Calculated properties

We ran r2SCAN+rVV10 on C6H24F2N12O10P2 in P1 and found that its formation energy from the elements is -0.86 eV/atom.